DFT results

Compound	Symmetry	Case	Theory	Remark	Energy of formation [eV]
SnCSi$_6$	P$\bar{4}$2m	neutral C-site vacancy, 32-atom cell, chemical potentials of the pure elements	PBE+rVV10L	doubtful: it includes the strain energy of another functional's geometry	0.36
cristobalite-type BPO$_4$	-	neutral P-site vacancy, 30-atom cell, chemical potentials of the pure elements	PW91	doubtful: it includes the strain energy of another functional's geometry	11.57
ordered Ge$_{1.5}$Si$_{1.5}$N$_4$	R3	neutral N-site vacancy (next to 3 Si), 28-atom cell, chemical potentials of the pure elements	PBE	-	4.90
δ-MoN	P6$_3$mc	neutral Mo-site vacancy (site 1 of 2), nitrogen-rich, 32 atoms/cell	PBEsol	doubtful	0.22
MoSeTe	P$\bar{3}$m1	neutral antisite Mo on the Se sublattice, biaxially strained by +1.2% in the (0001) plane (ordered-cell indices), supercell of 24 atoms, chemical potentials of the pure elements	vdW-DF-C09	doubtful: it includes the strain energy of another functional's geometry	4.78
ordered Sn$_{0.5}$Si$_{0.5}$O$_2$	Cmmm	neutral Sn-site vacancy, biaxially strained by -1.5% in the (010) plane (tetragonal {110}), cell of 24 atoms, relative to the elemental phases	PBE+D3(BJ)	-	7.86
ordered Mo$_{0.75}$W$_{0.25}$S$_2$	Imm2	neutral S-site vacancy (site 4 of 4), 24-atom cell, chemical potentials of the pure elements	rev-vdW-DF2	doubtful: it includes the strain energy of another functional's geometry	3.39
Nb2CN	P-3m1	neutral C-on-N antisite, under +2% of biaxial strain in the (0001) plane, 36-atom cell, from the pure elements	PET-OMat-S (machine-learned potential)	-	1.24
EuCoPdAl$_9$	P$\bar{6}$m2	neutral Al-site vacancy (2-fold site), 24-atom cell, chemical potentials of the pure elements	PET-OMat-S (machine-learned potential)	-	1.26
α-cristobalite SiO$_2$	-	neutral H in an interstitial position, silicon-rich, 24 atoms/cell	optB88-vdW	doubtful: it includes the strain energy of another functional's geometry	2.48
zinc-blende AlAs	F-43m	neutral Al-on-As antisite, 32-atom cell, Al-rich	r²SCAN	doubtful: it includes the strain energy of another functional's geometry	2.94
Hf$_2$CSn MAX phase	-	neutral Sn-site vacancy, 32-atom cell, chemical potentials of the pure elements	LAK	doubtful: it includes the strain energy of another functional's geometry	1.66
nickeline (NiAs)	P63/mmc	neutral As-on-Ni antisite, 32-atom cell, Ni-rich	r²SCAN	-	3.09
WMo3Se3Te5	Pm	neutral Te vacancy (site 3 of 5), 24-atom cell, from the pure elements	PET-OMat-S (machine-learned potential)	doubtful: it includes the strain energy of another functional's geometry	1.93
Pb3SiGe2C6	P31m	neutral C vacancy (next to 1 Ge and 3 Pb), 36-atom cell, from the pure elements	r2SCAN+rVV10	doubtful: it includes the strain energy of another functional's geometry	-0.88
ordered Zr$_{0.5}$Ti$_{0.5}$Si$_2$	Amm2	neutral Si-site vacancy (site 1 of 4), 30-atom cell, chemical potentials of the pure elements	PBEsol	-	1.46
ZnSiN$_2$	R3m	neutral antisite Zn on the Si sublattice, biaxially strained by -1.2% in the (0001) plane (ordered-cell indices), supercell of 28 atoms, chemical potentials of the pure elements	PBEsol	-	1.89
TiNbN2	I41/amd	neutral N vacancy, 32-atom cell, from the pure elements	SevenNet-l3i5 (machine-learned potential)	-	1.95
rock-salt MgS	-	neutral S-site vacancy, magnesium-rich, 54 atoms/cell	PBE+D3(BJ)	doubtful: it includes the strain energy of another functional's geometry	1.53
TaNbVN$_3$	P3	neutral antisite vanadium on the Ta sublattice, 36-atom cell, chemical potentials of the pure elements	PBEsol	-	0.50
CdTe	P3m1	neutral antisite Cd on the Te sublattice, cadmium-rich, 36 atoms/cell	PBEsol	-	2.27
GeBi$_2$Se$_2$Te$_2$	R3m	neutral Bi-site vacancy (site 1 of 2), 28-atom cell, chemical potentials of the pure elements	rev-vdW-DF2	-	2.10
ordered Hf$_{0.5}$Zr$_{0.5}$O$_2$	P$\bar{4}$m2	neutral Zr-site vacancy, 48-atom cell, chemical potentials of the pure elements	PBEsol	-	16.50
Al4HfZrC5	R3m	neutral C vacancy (site 3 of 5), 33-atom cell, from the pure elements	PET-MAD-S 1.6 (machine-learned potential)	-	2.01
In3AlGa2N6	P31m	neutral N vacancy (next to 1 Ga and 3 In), 36-atom cell, from the pure elements	PBE	doubtful: it includes the strain energy of another functional's geometry	0.91
ordered Hf$_{0.5}$Ti$_{0.5}$O$_2$	P2$_1$/m	neutral Ti-site vacancy, 24-atom cell, chemical potentials of the pure elements	LDA	doubtful: it includes the strain energy of another functional's geometry	14.87
RhPd2	P-3m1	neutral Pd vacancy, 27-atom cell, Pd-rich	PBE	-	1.25
Ge5Si	P-3m1	neutral Si vacancy, 36-atom cell, Ge-rich	r²SCAN	-	3.02
ordered Sn$_{0.5}$Ge$_{0.5}$O	P4/nmm	neutral antisite Ge on the Sn sublattice, 32-atom cell, chemical potentials of the pure elements	PET-OMat-S (machine-learned potential)	doubtful: it includes the strain energy of another functional's geometry	0.34
AlBSb$_2$	R3m	neutral Al-site vacancy, 28-atom cell, chemical potentials of the pure elements	PBEsol	-	0.36
Mg4SSe3	R3m	neutral S vacancy, 32-atom cell, from the pure elements	revPBE	doubtful: it includes the strain energy of another functional's geometry	3.89
Sn2ZrPtS4Se4	-	neutral Sn-on-Se antisite (next to 1 Pt and 2 Sn) in a sheet, 36-atom cell, from the pure elements	PBEsol	-	0.90